DFT results

[hybrid DFT (HSE06)] corundum (Al2O3), Si–C defect pair (Si_Al–C_Al), charge -1, spin 1/2, about C1 symmetry, nucleus: O with 1 C at 1.41 Å and 2 Al at 1.83 to 2.10 Å, 1.41 Å from the atom with the most spin: ¹⁷O principal hyperfine coupling constant (smallest in magnitude) = -2.82 MHz, ¹⁷O HFC principal value Aii (second largest in magnitude) = -5.46 MHz, largest-magnitude principal value of the ¹⁷O hyperfine tensor = -47.6 MHz, core-polarization contribution to the ¹⁷O isotropic hyperfine coupling constant = 9.24 MHz
[hybrid DFT (HSE06)] monoclinic HfO2 in P21/c, Mg on Hf's site next to Zr on Hf's site, charge -1, spin 1/2, about C1 symmetry, nucleus: O with 3 Hf at 2.03 to 2.16 Å, 2.82 Å from the atom with the most spin (remark: this charge is never the stable one): ¹⁷O principal hyperfine coupling constant (smallest in magnitude) = -0.10 MHz, ¹⁷O HFC principal value Aii (second largest in magnitude) = 0.25 MHz, largest-magnitude principal value of the ¹⁷O hyperfine tensor = -19.3 MHz, core-polarization contribution to the ¹⁷O isotropic hyperfine coupling constant = 5.31 MHz
[hybrid DFT (HSE06)] HfZrO4 in Pc, Y–N defect pair (Y_Hf–N_O), polar orthorhombic phase, Hf and Zr in alternate (001) planes, charge +3, spin 1/2, on the O site with 2 Hf and 1 Zr at a mean 2.11 Å, about C1 symmetry, nucleus: O with 2 Zr at 2.13 to 2.25 Å and 2 Hf at 2.13 to 2.34 Å, 2.53 Å from the atom with the most spin: ¹⁷O principal hyperfine coupling constant (smallest in magnitude) = -0.56 MHz, ¹⁷O HFC principal value Aii (second largest in magnitude) = -0.64 MHz, largest-magnitude principal value of the ¹⁷O hyperfine tensor = -10.3 MHz, core-polarization contribution to the ¹⁷O isotropic hyperfine coupling constant = 2.29 MHz
[hybrid DFT (HSE06)] monoclinic ZrO2 in P21/c, vacancy–Si defect pair (V_O–Si_Zr), charge -1, spin 1/2, on the O site with 3 Zr at a mean 2.09 Å, about C1 symmetry, nucleus: O with 3 Zr at 2.06 to 2.15 Å, 2.95 Å from the atom with the most spin: ¹⁷O principal hyperfine coupling constant (smallest in magnitude) = -11.2 MHz, ¹⁷O HFC principal value Aii (second largest in magnitude) = -11.3 MHz, largest-magnitude principal value of the ¹⁷O hyperfine tensor = -14.7 MHz, core-polarization contribution to the ¹⁷O isotropic hyperfine coupling constant = 0.49 MHz